Calculated properties

Q: What does HSE06 give for the (Ge_Si–V_Si) defect complex in 4H-SiC (hh configuration (hexagonal Si site + hexagonal Si site), total magnetic moment 3 μB for q = -1 and 2 μB for q = -2, metastable configuration for q = -2) (remark: the spin is unsure; the pair isn't bound at some charges; such values missed their lab check)?
A: The emission width at 0 K (hole capture at charge -2) is 0.38 eV.

Task: estimate the HISS result for the (Al_Si–Al_Si) defect complex in Si (M_tot = 0 μ_B at q = 0, M_tot = 1 μ_B at q = -1) (remark: such values missed their lab check).
Answer: emission width at 0 K (electron capture at charge 0) 0.26 eV and emission width at 0 K (hole capture at charge -1) 0.19 eV

Task: estimate the HSE06 result for N_O in polar orthorhombic HfO₂ (Pca2₁, No. 29) (on O bonded to 3 Hf at 2.10 Å on average, magnetization 1 μB per cell at charge +4 and 0 μB per cell at charge +3) (remark: it has rearranged away from the named sites; one charge is never the lowest (negative U); such values missed their lab check).
Answer: emission width at 0 K (electron capture at charge +4) 0.58 eV

Q: What does DD-r2SCAN give for C_O in monoclinic ZrO₂ (P2₁/c, No. 14) (on O bonded to 3 Zr at 2.09 Å on average, magnetization 0 μB per cell at charge +6 and 1 μB per cell at charge +5) (remark: it has rearranged away from the named sites; one charge is never the lowest (negative U); an unsure charge correction; the host also self-traps holes; such values missed their lab check)?
A: The emission width at 0 K (hole capture at charge +5) is 0.80 eV.

Task: estimate the DD-r2SCAN result for Ag_In in bixbyite In₂O₃ (on In bonded to 6 O at 2.18 Å on average, magnetization 0 μB per cell at charge +2 and 1 μB per cell at charge +1) (remark: a lower electronic state was found; such values missed their lab check).
Answer: emission width at 0 K (electron capture at charge +2) 0.48 eV

Task: estimate the DD-r2SCAN result for the (O_N–V_N) defect complex in β-Si₃N₄ (at N sites with 3 Si neighbors (average 1.73 Å) and 3 Si neighbors (average 1.74 Å), spin moment 0 μB in the 0 charge state and 1 μB in the -1 charge state, with the -1 charge state in a metastable structure) (remark: such values missed their lab check).
Answer: emission width at 0 K (electron capture at charge 0) 0.55 eV and emission width at 0 K (hole capture at charge -1) 0.60 eV

Q: What does HSE06 give for the (C_O–Hᵢ) defect complex in ordered Hf₀.₅Zr₀.₅O₂ (Pc, No. 7) (O site, CN = 2 Hf + 1 Zr, ⟨d⟩ = 2.11 Å, M = 1 μB (q = 0) and 0 μB (q = -1), metastable geometry for q = -1) (remark: one charge is never the lowest (negative U); such values missed their lab check)?
A: The emission width at 0 K (electron capture at charge 0) is 0.51 eV.

Task: estimate the HISS result for Bi on Zn's site in wurtzite ZnO (P63mc) (net spin 1 μB at charge +2 and 0 μB at charge +1) (remark: such values missed their lab check).
Answer: emission width at 0 K (electron capture at charge +2) 0.49 eV

Task: estimate the HSE06 result for Cr_Si in sinoite (Si₂N₂O) (M_tot = 2 μ_B at q = 0, M_tot = 3 μ_B at q = -1) (remark: such values missed their lab check).
Answer: emission width at 0 K (electron capture at charge 0) 0.62 eV and emission width at 0 K (hole capture at charge -1) 0.62 eV

Q: What does DD-r2SCAN give for Ru_Ti in rutile (TiO₂) (M_tot = 2 μ_B at q = 0, M_tot = 1 μ_B at q = -1) (remark: depends on the cell's size; the host also self-traps holes; such values missed their lab check)?
A: The emission width at 0 K (hole capture at charge -1) is 0.50 eV.

Task: estimate the HISS result for Mg on Ge's site in α-quartz GeO2 (P3121) (net spin 1 μB at charge -1 and 0 μB at charge -2) (remark: such values missed their lab check).
Answer: emission width at 0 K (electron capture at charge -1) 0.59 eV

Q: What does DD-r2SCAN give for N_O in rutile SnO₂ (P4₂/mnm, No. 136) (M_tot = 1 μ_B at q = 0, M_tot = 0 μ_B at q = -1) (remark: such values missed their lab check)?
A: The emission width at 0 K (hole capture at charge -1) is 0.52 eV.

Q: What does HISS give for Ge on Ga's site next to a vacancy of Ga in wurtzite GaN (P63mc) (net spin 3 μB at charge +1 and 2 μB at charge 0) (remark: the spin is unsure; such values missed their lab check)?
A: The emission width at 0 K (electron capture at charge +1) is 0.43 eV and the emission width at 0 K (hole capture at charge 0) is 0.43 eV.

Task: estimate the HSE06 result for C on Ge's site next to S on Ge's site in diamond-cubic Ge (Fd-3m) (net spin 1 μB at charge +1 and 0 μB at charge 0) (remark: such values missed their lab check).
Answer: emission width at 0 K (electron capture at charge +1) 0.11 eV and emission width at 0 K (hole capture at charge 0) 0.11 eV

Q: What does HISS give for Os on Ga's site in β-Ga2O3 (C2/m) (on the Ga site with 6 O neighbours at a mean 2.00 Å, net spin 2 μB at charge +1 and 1 μB at charge 0) (remark: the host also self-traps holes; such values missed their lab check)?
A: The emission width at 0 K (hole capture at charge 0) is 0.56 eV.

Q: What does r2SCAN give for Sn_La in A-type La₂O₃ (M_tot = 1 μ_B at q = 0, M_tot = 0 μ_B at q = -1) (remark: one charge is never the lowest (negative U); the host also self-traps holes; such values missed their lab check)?
A: The emission width at 0 K (hole capture at charge -1) is 0.46 eV.